Calculated properties

Cd₄SSe₂Te (Cm)
functional: PET-OMAD-S (machine-learned potential)
isotropic shear modulus μ (Hill approximation): 14.78 GPa
VRH-averaged elastic modulus E: 40.34 GPa
Hill-averaged Poisson ratio: 0.365
longitudinal sound velocity vl (polycrystalline): 3.533 km/s
transverse elastic wave velocity in the polycrystal: 1.630 km/s
θD from the mean sound velocity: 178.7 K

TaSiC₂ (P3m1)
functional: PET-MAD-S 1.6 (machine-learned potential)
isotropic shear modulus μ (Hill approximation): 115.2 GPa
VRH-averaged elastic modulus E: 292.7 GPa
elastic stiffness constant C11: 382.4 GPa
elastic stiffness constant C12: 103.7 GPa
elastic stiffness constant C13: 126.9 GPa
elastic stiffness constant C33: 442.2 GPa

Ga5Al3As4Sb4 (Cm)
functional: SevenNet-l3i5 (machine-learned potential)
isotropic shear modulus μ (Hill approximation): 22.68 GPa
VRH-averaged elastic modulus E: 59.06 GPa

WSe2 (R3m), on the lattice of WS2
functional: rev-vdW-DF2
isotropic shear modulus μ (Hill approximation): 71.41 GPa
VRH-averaged elastic modulus E: 177.8 GPa
elastic stiffness constant C11: 287.1 GPa
elastic stiffness constant C12: 67.59 GPa
elastic stiffness constant C13: 58.21 GPa
measured: WSe2 (P63/mmc): Young's modulus 258.6 GPa (monolayer)

KAl2Ga (F-43m)
functional: DFT (PBEsol)
isotropic shear modulus μ (Hill approximation): 6.71 GPa
VRH-averaged elastic modulus E: 19.03 GPa
elastic stiffness constant C11: 57.04 GPa
elastic stiffness constant C12: 29.67 GPa
elastic stiffness constant C44: 3.98 GPa
longitudinal sound velocity vl (polycrystalline): 3.878 km/s

ordered Si₀.₅Ge₀.₅ (Imm2)
functional: DFT (PBE)
isotropic shear modulus μ (Hill approximation): 55.47 GPa
VRH-averaged elastic modulus E: 133.1 GPa
Hill-averaged Poisson ratio: 0.200
calculated Vickers hardness (empirical relation): 8.376 GPa
longitudinal sound velocity vl (polycrystalline): 6.234 km/s

Na₃ClI₂ (P-3m1)
functional: SevenNet-0 (machine-learned potential)
isotropic shear modulus μ (Hill approximation): 8.75 GPa
VRH-averaged elastic modulus E: 22.43 GPa
elastic stiffness constant C11: 28.60 GPa
elastic stiffness constant C12: 11.46 GPa
elastic stiffness constant C13: 11.96 GPa
elastic stiffness constant C33: 26.04 GPa

LiNbO3-type MgTiO₃ (R3c)
functional: DFT (PBE)
isotropic shear modulus μ (Hill approximation): 76.93 GPa
VRH-averaged elastic modulus E: 198.2 GPa
elastic stiffness constant C11: 298.8 GPa
elastic stiffness constant C12: 116.5 GPa
elastic stiffness constant C13: 83.94 GPa

B2NP (P-6m2)
functional: rev-vdW-DF2
remark: doubtful
isotropic shear modulus μ (Hill approximation): 43.70 GPa
VRH-averaged elastic modulus E: 113.0 GPa
elastic stiffness constant C11: 438.1 GPa
elastic stiffness constant C12: 229.1 GPa
elastic stiffness constant C13: 0.23 GPa
elastic stiffness constant C33: 33.14 GPa

Hg₃SeTe₂ (P3m1)
functional: PET-OMat-S+D3(BJ) (machine-learned potential)
isotropic shear modulus μ (Hill approximation): 12.41 GPa
VRH-averaged elastic modulus E: 33.79 GPa
elastic stiffness constant C11: 62.05 GPa
elastic stiffness constant C12: 31.10 GPa
elastic stiffness constant C13: 28.12 GPa
elastic stiffness constant C33: 67.40 GPa

Fe₃Co₄Pd₅ (Pmmm)
functional: MACE-MPA-0 (machine-learned potential)
isotropic shear modulus μ (Hill approximation): 81.67 GPa
VRH-averaged elastic modulus E: 211.5 GPa
Hill-averaged Poisson ratio: 0.295
longitudinal sound velocity vl (polycrystalline): 5.384 km/s
transverse elastic wave velocity in the polycrystal: 2.905 km/s
θD from the mean sound velocity: 406.7 K

gamma-In2S3 (P-3m1)
functional: PET-OMat-S+D3(BJ) (machine-learned potential)
isotropic shear modulus μ (Hill approximation): 21.78 GPa
VRH-averaged elastic modulus E: 55.41 GPa
elastic stiffness constant C11: 114.3 GPa
elastic stiffness constant C12: 40.78 GPa
elastic stiffness constant C13: 18.27 GPa
elastic stiffness constant C33: 39.87 GPa

MgSnN₂ (P3m1)
functional: PET-MAD-S 1.6 (machine-learned potential)
isotropic shear modulus μ (Hill approximation): 64.20 GPa
VRH-averaged elastic modulus E: 164.6 GPa
elastic stiffness constant C11: 227.1 GPa
elastic stiffness constant C12: 91.80 GPa
elastic stiffness constant C13: 70.78 GPa
elastic stiffness constant C33: 214.3 GPa

Ba₂PbZrO₆ (P4/mmm)
functional: MACE-MPA-0 (machine-learned potential)
isotropic shear modulus μ (Hill approximation): 67.09 GPa
VRH-averaged elastic modulus E: 170.6 GPa
elastic stiffness constant C11: 213.8 GPa
elastic stiffness constant C12: 89.26 GPa
elastic stiffness constant C13: 70.42 GPa
elastic stiffness constant C33: 232.7 GPa

Nb₃Mo₃PtAl (Pmm2)
functional: PET-OMat-S (machine-learned potential)
isotropic shear modulus μ (Hill approximation): 76.93 GPa
VRH-averaged elastic modulus E: 203.7 GPa
Hill-averaged Poisson ratio: 0.324
longitudinal sound velocity vl (polycrystalline): 5.466 km/s
transverse elastic wave velocity in the polycrystal: 2.790 km/s
θD from the mean sound velocity: 365.1 K

In₄Al₂P₅Sb (Cm)
functional: PET-MAD-S 1.6 (machine-learned potential)
isotropic shear modulus μ (Hill approximation): 31.36 GPa
VRH-averaged elastic modulus E: 80.82 GPa
Hill-averaged Poisson ratio: 0.288
calculated Vickers hardness (empirical relation): 4.736 GPa
longitudinal sound velocity vl (polycrystalline): 4.935 km/s
transverse elastic wave velocity in the polycrystal: 2.691 km/s

Ta₂NbCN₂ (Ima2)
functional: PET-OMat-S (machine-learned potential)
isotropic shear modulus μ (Hill approximation): 168.1 GPa
VRH-averaged elastic modulus E: 422.9 GPa
largest normal-mode wavenumber at the simulation cell's Brillouin-zone center: 770.9 cm⁻¹
ΔE relative to the Amm2 configuration: -2.775 meV atom⁻¹

Ba₂SrSn₃O₉ (Cmmm)
functional: MACE-MPA-0 (machine-learned potential)
isotropic shear modulus μ (Hill approximation): 82.65 GPa
VRH-averaged elastic modulus E: 205.8 GPa
Hill-averaged Poisson ratio: 0.245
longitudinal sound velocity vl (polycrystalline): 6.071 km/s
transverse elastic wave velocity in the polycrystal: 3.529 km/s
θD from the mean sound velocity: 479.3 K

Fe2CoNi2 (R-3m)
functional: MACE-MPA-0 (machine-learned potential)
isotropic shear modulus μ (Hill approximation): 74.90 GPa
VRH-averaged elastic modulus E: 197.4 GPa
elastic stiffness constant C11: 301.2 GPa
elastic stiffness constant C12: 124.2 GPa
elastic stiffness constant C13: 101.6 GPa
elastic stiffness constant C33: 373.1 GPa

CdGa₂S₄ (Fd-3m)
functional: PET-OMat-S (machine-learned potential)
isotropic shear modulus μ (Hill approximation): 25.57 GPa
VRH-averaged elastic modulus E: 68.39 GPa
elastic stiffness constant C11: 81.72 GPa
elastic stiffness constant C12: 64.40 GPa
elastic stiffness constant C44: 50.73 GPa
Hill-averaged Poisson ratio: 0.338

Hf₆CN₅ (C2/m)
functional: PET-OMAD-S (machine-learned potential)
isotropic shear modulus μ (Hill approximation): 164.7 GPa
VRH-averaged elastic modulus E: 408.5 GPa
Hill-averaged Poisson ratio: 0.240
longitudinal sound velocity vl (polycrystalline): 5.893 km/s
transverse elastic wave velocity in the polycrystal: 3.447 km/s
θD from the mean sound velocity: 504.1 K

InPtZn (Imma)
functional: PET-OMat-S (machine-learned potential)
isotropic shear modulus μ (Hill approximation): 29.56 GPa
VRH-averaged elastic modulus E: 80.93 GPa

anatase TiO₂ (I4₁/amd)
functional: DFT (r2SCAN)
isotropic shear modulus μ (Hill approximation): 62.08 GPa
VRH-averaged elastic modulus E: 168.7 GPa
total energy with respect to the C2/m structure: -1.60 meV atom⁻¹
Hill-averaged Poisson ratio: 0.359
longitudinal sound velocity vl (polycrystalline): 8.529 km/s
measured: TiO2 (phase not stated): shear modulus 110 GPa (typical, dense ceramic); TiO2 (rutile, P42/mnm): Young's modulus 283 GPa (ceramic), Poisson's ratio 0.28, longitudinal speed of sound 9.21 km/s (isotropic polycrystalline average)

RuCo3Si8 (Cmmm)
functional: PET-OMat-S (machine-learned potential)
isotropic shear modulus μ (Hill approximation): 56.86 GPa
VRH-averaged elastic modulus E: 153.2 GPa

Sn₂WCrS₈ (Pmm2)
functional: PET-OMat-S (machine-learned potential)
isotropic shear modulus μ (Hill approximation): 13.12 GPa
VRH-averaged elastic modulus E: 34.23 GPa
Hill-averaged Poisson ratio: 0.304
longitudinal sound velocity vl (polycrystalline): 3.125 km/s
transverse elastic wave velocity in the polycrystal: 1.658 km/s
θD from the mean sound velocity: 199.5 K

rhombohedral GeSe
functional: MACE-MPA-0 (machine-learned potential)
isotropic shear modulus μ (Hill approximation): 14.94 GPa
VRH-averaged elastic modulus E: 38.43 GPa
elastic stiffness constant C11: 80.88 GPa
elastic stiffness constant C12: 24.92 GPa
elastic stiffness constant C13: 23.64 GPa
elastic stiffness constant C33: 23.35 GPa

In2PAs (Cm)
functional: GFN1-xTB (tight binding)
isotropic shear modulus μ (Hill approximation): 18.90 GPa
VRH-averaged elastic modulus E: 51.29 GPa
Hill-averaged Poisson ratio: 0.357
calculated Vickers hardness (empirical relation): 2.854 GPa
longitudinal sound velocity vl (polycrystalline): 4.077 km/s
transverse elastic wave velocity in the polycrystal: 1.923 km/s

ZrO₂ (Fm-3m)
functional: DFT (PBE)
isotropic shear modulus μ (Hill approximation): 116.3 GPa
VRH-averaged elastic modulus E: 300.1 GPa
elastic stiffness constant C11: 529.9 GPa
elastic stiffness constant C12: 92.82 GPa
elastic stiffness constant C44: 74.11 GPa
measured: Young's modulus 210 GPa (cubic), C11 410 GPa (cubic, single crystal, Y2O3-stabilised, 4-20 wt% Y2O3), C12 110 GPa (cubic, single crystal), C44 60 GPa (cubic, single crystal); ZrO2 (monoclinic, P21/c): shear modulus 97 GPa (polycrystal, extrapolated to zero porosity)

CSi₂ (P-3m1)
functional: GFN1-xTB (tight binding)
remark: doubtful: it relaxed to a cell whose proportions differ from the given one's by over 8%
isotropic shear modulus μ (Hill approximation): 69.38 GPa
VRH-averaged elastic modulus E: 177.6 GPa
elastic stiffness constant C11: 217.8 GPa
elastic stiffness constant C12: 67.41 GPa
elastic stiffness constant C13: 89.32 GPa
elastic stiffness constant C33: 305.6 GPa

GaB₅N₅P (P3m1)
functional: PET-OMat-S (machine-learned potential)
isotropic shear modulus μ (Hill approximation): 190.2 GPa
VRH-averaged elastic modulus E: 457.2 GPa
elastic stiffness constant C11: 461.0 GPa
elastic stiffness constant C12: 119.4 GPa
elastic stiffness constant C13: 112.2 GPa
elastic stiffness constant C33: 731.2 GPa

GaSb, on the lattice of InSb
functional: DFT (PBEsol)
isotropic shear modulus μ (Hill approximation): 22.09 GPa
VRH-averaged elastic modulus E: 46.10 GPa
elastic stiffness constant C11: 41.43 GPa
elastic stiffness constant C12: 4.52 GPa
elastic stiffness constant C44: 24.91 GPa
longitudinal sound velocity vl (polycrystalline): 3.177 km/s
measured: unstrained GaSb (phase not stated): shear modulus 34.2 GPa (isotropic average); unstrained GaSb (sphalerite, F-43m): Young's modulus 76 GPa

Y₃AlO₆ (Cm)
functional: MACE-MPA-0 (machine-learned potential)
isotropic shear modulus μ (Hill approximation): 41.35 GPa
VRH-averaged elastic modulus E: 105.1 GPa